First-principles data

We ran r2SCAN on Ba₂SrIn (space group P4mm, No. 99) and found that its unscreened plasma frequency is 2.29 eV, its RMS Fermi velocity is 5.34 ×10⁵ m/s, its figure of merit ρ0λ is 52.3 ×10⁻¹⁶ Ω m², its lowest Drude plasma frequency is 0.27 eV, its largest intraband plasma frequency is 2.80 eV and its ρλ product along the best axis is 35.0 ×10⁻¹⁶ Ω m².
When LaRhIrSb₂ (space group P4/nmm, No. 129) is calculated with r2SCAN, the unscreened plasma frequency is 3.44 eV, the RMS Fermi velocity is 4.08 ×10⁵ m/s, the figure of merit ρ0λ is 18.6 ×10⁻¹⁶ Ω m², the lowest Drude plasma frequency is 1.98 eV, the largest intraband plasma frequency is 3.97 eV and the ρλ product along the best axis is 14.3 ×10⁻¹⁶ Ω m².
We ran r²SCAN+U on Ba₂Eu₃Cu₂Mn₂O₁₂ (space group I4/mmm, No. 139) and found that its unscreened plasma frequency is 1.41 eV, its RMS Fermi velocity is 1.42 ×10⁵ m/s, its figure of merit ρ0λ is 77.0 ×10⁻¹⁶ Ω m², its lowest Drude plasma frequency is 0.11 eV, its largest intraband plasma frequency is 1.72 eV and its ρλ product along the best axis is 51.7 ×10⁻¹⁶ Ω m².
We ran r2SCAN on Hf₅TaCo₆ (space group Immm, No. 71) and found that its unscreened plasma frequency is 3.55 eV, its RMS Fermi velocity is 3.91 ×10⁵ m/s, its figure of merit ρ0λ is 16.7 ×10⁻¹⁶ Ω m², its lowest Drude plasma frequency is 3.38 eV, its largest intraband plasma frequency is 3.69 eV and its ρλ product along the best axis is 15.7 ×10⁻¹⁶ Ω m².
We ran r2SCAN on Mg₃Au₃Ga₂ (space group C2/m, No. 12) and found that its unscreened plasma frequency is 7.14 eV, its RMS Fermi velocity is 10.4 ×10⁵ m/s, its figure of merit ρ0λ is 10.9 ×10⁻¹⁶ Ω m², its lowest Drude plasma frequency is 6.92 eV, its largest intraband plasma frequency is 7.39 eV and its ρλ product along the best axis is 10.2 ×10⁻¹⁶ Ω m².
We ran r2SCAN on Pd5Au5Zn2 (space group C2/m) and found that its unscreened plasma frequency is 5.77 eV, its RMS Fermi velocity is 8.17 ×10⁵ m/s, its figure of merit ρ0λ is 12.6 ×10⁻¹⁶ Ω m², its lowest Drude plasma frequency is 5.58 eV, its largest intraband plasma frequency is 6.04 eV and its ρλ product along the best axis is 11.4 ×10⁻¹⁶ Ω m².
When CaHf₅N₆ (space group C2/m, No. 12) is calculated with r2SCAN, the unscreened plasma frequency is 5.96 eV, the RMS Fermi velocity is 8.27 ×10⁵ m/s, the figure of merit ρ0λ is 12.1 ×10⁻¹⁶ Ω m², the lowest Drude plasma frequency is 5.30 eV, the largest intraband plasma frequency is 6.60 eV and the ρλ product along the best axis is 10.2 ×10⁻¹⁶ Ω m².
We ran r2SCAN on Zr₂FeZn (space group P4/mmm, No. 123) and found that its unscreened plasma frequency is 3.89 eV, its RMS Fermi velocity is 4.10 ×10⁵ m/s, its figure of merit ρ0λ is 14.5 ×10⁻¹⁶ Ω m², its lowest Drude plasma frequency is 3.52 eV, its largest intraband plasma frequency is 4.55 eV and its ρλ product along the best axis is 10.5 ×10⁻¹⁶ Ω m².
We ran r2SCAN on SrLaCu₃ (space group Cmcm, No. 63) and found that its unscreened plasma frequency is 3.70 eV, its RMS Fermi velocity is 4.28 ×10⁵ m/s, its figure of merit ρ0λ is 17.3 ×10⁻¹⁶ Ω m², its lowest Drude plasma frequency is 3.34 eV, its largest intraband plasma frequency is 4.28 eV and its ρλ product along the best axis is 13.4 ×10⁻¹⁶ Ω m².
We ran r2SCAN on MgPtAuIn (space group F4̄3m, No. 216) and found that its unscreened plasma frequency is 8.03 eV, its RMS Fermi velocity is 12.5 ×10⁵ m/s and its figure of merit ρ0λ is 9.57 ×10⁻¹⁶ Ω m².
We ran r2SCAN on FeNiPt₃ (space group C2/c, No. 15) and found that its unscreened plasma frequency is 4.87 eV, its RMS Fermi velocity is 3.99 ×10⁵ m/s, its figure of merit ρ0λ is 11.5 ×10⁻¹⁶ Ω m², its lowest Drude plasma frequency is 4.16 eV, its largest intraband plasma frequency is 5.54 eV and its ρλ product along the best axis is 9.04 ×10⁻¹⁶ Ω m².
When Sc₃RhGa₃Ge₂ (space group P6̄2m, No. 189) is calculated with r2SCAN, the unscreened plasma frequency is 2.76 eV, the RMS Fermi velocity is 4.43 ×10⁵ m/s, the figure of merit ρ0λ is 29.5 ×10⁻¹⁶ Ω m², the lowest Drude plasma frequency is 2.67 eV, the largest intraband plasma frequency is 2.94 eV and the ρλ product along the best axis is 22.7 ×10⁻¹⁶ Ω m².
When Ca₂RuRhSi₂ (space group P4̄m2, No. 115) is calculated with r2SCAN, the unscreened plasma frequency is 2.86 eV, the RMS Fermi velocity is 3.60 ×10⁵ m/s, the figure of merit ρ0λ is 22.6 ×10⁻¹⁶ Ω m², the lowest Drude plasma frequency is 2.22 eV, the largest intraband plasma frequency is 3.13 eV and the ρλ product along the best axis is 19.8 ×10⁻¹⁶ Ω m².
When Zr₈MoSn₂ (space group Immm, No. 71) is calculated with r2SCAN, the unscreened plasma frequency is 2.58 eV, the RMS Fermi velocity is 2.40 ×10⁵ m/s, the figure of merit ρ0λ is 19.8 ×10⁻¹⁶ Ω m², the lowest Drude plasma frequency is 1.91 eV, the largest intraband plasma frequency is 3.08 eV and the ρλ product along the best axis is 13.7 ×10⁻¹⁶ Ω m².
When Sc₃NbAl₈ (space group R3m, No. 160) is calculated with r2SCAN, the unscreened plasma frequency is 2.43 eV, the RMS Fermi velocity is 3.10 ×10⁵ m/s, the figure of merit ρ0λ is 27.1 ×10⁻¹⁶ Ω m², the lowest Drude plasma frequency is 1.88 eV, the largest intraband plasma frequency is 2.66 eV and the ρλ product along the best axis is 22.5 ×10⁻¹⁶ Ω m².
We ran r2SCAN on HfZrW₄ (space group F4̄3m, No. 216) and found that its unscreened plasma frequency is 4.60 eV, its RMS Fermi velocity is 6.28 ×10⁵ m/s and its figure of merit ρ0λ is 16.0 ×10⁻¹⁶ Ω m².